[PBEsol] Ta4NiP (P4/mcc), (101) surface plane, 5.7 Å slab: specific surface energy = 2.8 J/m2
[PBEsol] ordered In0.6Ga0.4Te (C2/m), neutral tellurium-on-indium antisite (site 2 of 2), 30-atom simulation cell: average DOS within approximately ±0.4 eV of the Fermi level = 0.427 states/eV per atom
[PBEsol] YRhPt (Imma), neutral platinum-on-yttrium antisite, 36-atom cell, chemical potentials of the pure elements (remark: doubtful: it relaxed to a cell whose proportions differ from the given one's by over 8%): E_f = 1.7 eV
[HSE06] FeAl6 (Cmcm), germanium atom occupying an aluminum lattice site (site 2 of 3), sublattice concentration 1/24: substitutional energy = 0.7 eV